Compound; Space group; Method; Result
K₃Tl₂GaBr₆; C2/m, monoclinic; r2SCAN+rVV10; "occupied Ga 4s band center relative to the valence band maximum -2.69 eV; number of electrons in occupied 4p states per Ga atom 0.8; number of electrons in occupied 4p states per Br atom 5.6; occupied Br 4p band center relative to the valence band maximum -1.53 eV"
MnGe₃I₈; R3̄m, rhombohedral; r2SCAN+U+rVV10; occupied I 5p band center relative to the valence band maximum -2.07 eV
GaCr₅Se₈; C2/m, monoclinic; r²SCAN; occupied Se 4p band center relative to the valence band maximum -3.11 eV
BaSnS₃; C2/c, monoclinic; r2SCAN+rVV10; occupied S 3p band center relative to the valence band maximum -2.01 eV
AuIn5Te8; C2; r2SCAN+rVV10; "occupied Te 5s band center relative to the valence band maximum -11.32 eV; number of electrons in occupied 5p states per Te atom 4.3; occupied Te 5p band center relative to the valence band maximum -2.83 eV"
Co₂InBr₈; C2/m, monoclinic; r2SCAN+U+rVV10; occupied Br 4p band center relative to the valence band maximum -1.76 eV
Rb₂LiAsI₆; I4, tetragonal; r2SCAN+rVV10; occupied I 5p band center relative to the valence band maximum -1.35 eV
Au3SbS3; R3c; r²SCAN; occupied S 3p band center relative to the valence band maximum -3.40 eV
K₃CeP₂; Ibam, orthorhombic; r2SCAN+rVV10; occupied P 3p band center relative to the valence band maximum -1.63 eV
RbMnSeCl₆; P1, triclinic; r2SCAN+U+rVV10; occupied Cl 3p band center relative to the valence band maximum -2.83 eV
La₃CuGeSe₇; P6₃, hexagonal; r2SCAN+rVV10; "occupied Ge 4s band center relative to the valence band maximum -9.66 eV; number of electrons in occupied 4p states per Ge atom 2.3; number of electrons in occupied 4p states per Se atom 4.6; occupied Se 4p band center relative to the valence band maximum -2.35 eV"
BaSrPb2I8; P2/m; r2SCAN+rVV10; occupied I 5p band center relative to the valence band maximum -1.23 eV